| Formula | Space group | System | Theory | Result | experimental value |
|---|---|---|---|---|---|
| Ca2MgSi2O7 | P-421m | - | r2SCAN+rVV10 | E_form -3.3 eV per atom | formation enthalpy -3878.3 kJ/mol (akermanite, 298.15 K) |
| monoclinic Nb8Cu2O21 | C2/m | neutral oxygen vacancy defect | DFT-r2SCAN | vacancy-induced Δμ_tot 0.00 μB | - |
| Ni6PtSb | Fm-3m | - | DFT-r2SCAN | surface energy for the energetically favored orientation and termination 1.09 J/m²; work function of the most stable termination of the lowest-energy surface 4.75 eV | - |
| monoclinic Ni5Ge3 | C2/c | (31-1)-oriented surface, treated as non-magnetic | DFT-r2SCAN | E_surf 1.6 J/m² | - |
| trigonal Sn2ZrO6 | P-31m | copper interstitial | the study of a defect (r2SCAN, against HSE06's band edges) | defect formation energy E_f (E_F at midgap, most favorable chemical potentials) 1.04 eV; Cu_i formation energy (E_F at midgap, elemental Cu reference) 1.04 eV | - |
| NbWS4 | Pm | - | r2SCAN+rVV10 | shear modulus G 38 GPa; Young modulus 93 GPa | - |
| orthorhombic Cr2SiO4 | Fddd | neutral chromium vacancy defect, chromium-rich environment | DFT-r2SCAN | defect formation energy 2.2 eV | - |
| monoclinic Ag40Sb7BS32 | Cm | - | r2SCANh | calculated E_g^SOC 1.57 eV; mass density 6.07 g/cm³; decomposition energy ΔE_d (compound minus competing phases) 12 meV per atom | - |